First-principles data

HSE06 gives a Sc_Ti center in AlWTaTi in F-43m (1-in-8 replacement) a ΔE_sub of 0.4 eV.

LDA gives a Cd_In center in rock-salt InAs in Fm-3m (1-in-16 replacement) (remark: doubtful: it includes the strain energy of another functional's geometry) a ΔE_sub of 0.4 eV.

optB86b-vdW predicts that a Nb_Si center in Zr2Si in I4/mcm (1-in-8 replacement) (remark: doubtful: it includes the strain energy of another functional's geometry) has a ΔE_sub of 3.4 eV.

vdW-DF gives a Pb_Sr center in antiferrodistortive TiSrO3 (1-in-8 replacement) (remark: doubtful: it includes the strain energy of another functional's geometry) a ΔE_sub of 4.7 eV.